Calculated properties

Calculations on the recoil ejection of SiO from the surface of β-Si3N4 (10-10), starting from the bare surface, with 3 O in place of 2 N at 6.0 per nm² (kick along the outward normal to the group SiO as a whole with ligands that it shared with its neighbours, which has 3 Si-O and 1 O-Si bonds to the surface and whose Si lies 2.42 Å below the highest atom, 1.32 nm² cell at 0 K, one trajectory after a recoil of 29.02 eV) with r2SCAN molecular dynamics yield an Ek of SiO normal to the surface (t = 4.86 fs) of 25.61 eV, an Ek of SiO normal to the surface (t = 9.9 fs) of 21.43 eV, an Ek of SiO normal to the surface (t = 14.97 fs) of 17.45 eV, an Ek of SiO normal to the surface (t = 21.01 fs) of 13.57 eV, an Ek of SiO normal to the surface (t = 28.79 fs) of 9.29 eV and an Ek of SiO normal to the surface (t = 37.04 fs) of 5.95 eV.

Calculations on the recoil ejection of SiO from the surface of Si0.5Ge0.5(100)-(2×1):H, one H per dimer atom, with an added O areal density of 13.1 nm⁻² (kick along the outward normal to the group SiO as a whole with ligands that it shared with its neighbours, which has 3 Si-O and 1 O-Si bonds to the surface and whose Si lies 4.83 Å below the highest atom, 1.22 nm² cell at 0 K, one trajectory after a recoil of 22.4 eV) with r2SCAN molecular dynamics yield an Ek of SiO normal to the surface (t = 64.47 fs) of 2.67 eV, an Ek of SiO normal to the surface (t = 81.25 fs) of 1.36 eV, an Ek of SiO normal to the surface (t = 103.75 fs) of 1.02 eV, an Ek of SiO normal to the surface (t = 129.25 fs) of 0.75 eV, an Ek of SiO normal to the surface (t = 159.11 fs) of 0.52 eV and an Ek of SiO normal to the surface (t = 191.71 fs) of 0.53 eV.